Calculated properties

compound	case	functional	remark	result
a-Si3N4 with 4.3 NH2/nm² and 4.3 NH/nm²	reaction N-H* + RuCpEt(CO)2 → N-RuEt(CO)2* + CpH (RuCpEt(CO)2 = dicarbonyl(cyclopentadienyl)(ethyl)ruthenium) at a full inhibitor layer of acetic acid (bound by AcOH + NH2* → C2H3O2* + NH3; 4.3 per nm²), less one molecule per cell,, lateral cell area: 1.16 nm²	r2SCAN+rVV10	one patch of a glass that a learned potential made; the slab has a lower form	Bader charge of the reacting N atom at the transition state -1.67 e; Bader charge of the reacting H atom at the transition state 0.33 e; Bader charge of the reacting Ru atom at the transition state 1.01 e; Bader charge of the reacting C atom at the transition state -0.17 e
a-Si2N2O with mixed termination (1.7 NH2 + 3.4 OH + 3.4 NH per nm²)	reaction N-H* + MoCl5 → N-MoCl4* + HCl at a full inhibitor layer of (dimethylamino)trimethylsilane (bound by SiMe3(NMe2) + H* → SiC3H9* + C2H7N; 2.5 per nm²), less one molecule per cell,, lateral cell area: 1.18 nm²	r2SCAN+rVV10	one patch of a glass that a learned potential made; the slab has a lower form	Bader charge of the reacting N atom at the transition state -1.53 e; Bader charge of the reacting H atom at the transition state 0.44 e; Bader charge of the reacting Mo atom at the transition state 2.06 e; Bader charge of the reacting Cl atom at the transition state -0.60 e
Ru(0001), with a quarter layer of O in hcp hollows (2×2)	reaction aniline → NHPh* + H* (by N-H scission, on the surface's metal atoms), 1.01 nm² cell	r2SCAN+rVV10	-	Bader charge of the reacting N atom at the transition state -1.13 e; Bader charge of the reacting H atom at the transition state 0.07 e
H-terminated GaN(000-1)	reaction Al(CH3)3(g) + H* → Al(CH3)2* + CH4(g) (exchange with a surface group; the molecule's C atom bonds to the surface group's H atom, and the rest of the molecule stays on the surface) at a surface N atom, three-quarters of the surface atoms H-terminated, A = 1.05 nm² per cell	r2SCAN+rVV10	-	Bader charge of the reacting N atom at the transition state -1.61 e; Bader charge of the reacting H atom at the transition state 0.34 e; Bader charge of the reacting Al atom at the transition state 2.42 e; Bader charge of the reacting C atom at the transition state -0.51 e
SiO2(101) (α-cristobalite, NH2 coverage 4.9 nm⁻²)	reaction N-H* + RuO4 → N-RuO3(OH)*, lateral cell area: 1.63 nm²	r2SCAN+rVV10	the slab has a lower form; the surface is metastable, as it has a lower form	Bader charge of the reacting N atom at the transition state -1.57 e; Bader charge of the reacting H atom at the transition state 0.59 e; Bader charge of the reacting Ru atom at the transition state 2.36 e; Bader charge of the reacting O atom at the transition state -0.88 e
H-terminated AlN(000-1)	reaction SiH4(g) + H* → SiH3* + H2(g) (exchange with a surface group; the molecule's H atom bonds to the surface group's H atom, and the rest of the molecule stays on the surface) at a surface N atom, three-quarters of the surface atoms H-terminated, A = 1.00 nm² per cell	r2SCAN+rVV10	-	Bader charge of the reacting N atom at the transition state -2.27 e; Bader charge of the reacting Si atom at the transition state 2.85 e
adsorbate-free Cu(100)	etch step NF3(g) → F (on 2 Cu) + NF2 (on 3 Cu) (NF3 breaking its N-F bond), lateral cell area of 1.01 nm²	r2SCAN+rVV10	-	Bader charge of the reacting N atom at the transition state 0.69 e; Bader charge of the reacting F atom at the transition state -0.37 e
bare molybdenum(110)	reaction [C4H4N]* + Mo(CO)6 → [C4H4N]Mo(CO)5* + CO at a full inhibitor layer of pyrrole (bound by pyrrole → C4H4N* + ½ H2; 4.6 per nm²), lateral cell area: 1.54 nm²	r2SCAN+rVV10	-	Bader charge of the reacting N atom at the transition state -1.14 e; Bader charge of the reacting Mo atom at the transition state 1.41 e; Bader charge of the reacting C atom at the transition state 1.14 e
bare (100) face of TiN	reaction BuCCH → C6H10* (in which its C bonds to the surface's N; BuCCH = 1-hexyne), lateral cell area: 1.16 nm²	r2SCAN+rVV10	-	Bader charge of the reacting N atom at the transition state -1.56 e
bare tungsten(110)	reaction Hf(NO3)4 → HfN4O12* (with its ring open) at a full inhibitor layer of bis(dimethylamino)dimethylsilane (bound by SiMe2(NMe2)2 → SiC4H12N* + C2H6N*; 1.3 per nm²), lateral cell area: 1.48 nm²	r2SCAN+rVV10	-	Bader charge of the reacting N atom at the transition state 0.31 e; Bader charge of the reacting O atom at the transition state -0.82 e
aminated monoclinic HfO2(001), with 3.8 bridging NH2 and 3.8 bridging OH per nm²	etch step *Hf + *NH2 + HF(g) + H2O(g) → *Hf-F + H2O(g) + NH3(g) (HF turning NH2 into NH3, with H2O as the proton's relay), lateral cell area of 1.06 nm²	r2SCAN+rVV10	the surface is metastable, as it has a lower form	Bader charge of the reacting N atom at the transition state -1.37 e; Bader charge of the reacting F atom at the transition state -0.78 e; Bader charge of the reacting O atom at the transition state -1.19 e